Simulation summary

formula, symmetry, system, functional, remark, result
H2FePO5, C2/c, -, HSE06 hybrid DFT, not the ground state, cell parameter a 6.655 Å; cell length b 7.840 Å; unit cell dimension c 7.441 Å; lattice angle β of the conventional cell 113.8 deg
trigonal Hg3Zn5S3Se5, P3m1, "neutral Se-on-Zn antisite defect (site 4 of 5), 48-atom cell", HSE06 hybrid DFT, -, average outward displacement of the defect's nearest neighbors 0.174 Å; max. displacement of host atoms 0.325 Å
LaY3In2, Pmc21, -, MACE-MPA-0 (machine-learned potential), -, cell volume per atom 30 Å^3/atom
YGe2NbO6, Amm2, -, r2SCAN meta-GGA, -, hole effective mass (harmonic mean over directions) 1.014 m_e
MnFe2Ni3, C2/m, -, MACE-MPA-0 (machine-learned potential), -, ΔEf 0.0 eV/atom
HfSi2, C2/c, "In substituting for Hf, 1 in 10", r2SCAN+rVV10+SOC, -, substitution energy 5.1 eV
tetragonal Ba3SrCa2Tc2O12, P-4, -, r2SCAN meta-GGA, -, computed band gap Eg 0.0 eV
Mo2SeTe3, C2/m, "sheet, 2 layers", HSE06 hybrid DFT, -, ionization potential (IP) 5.4 eV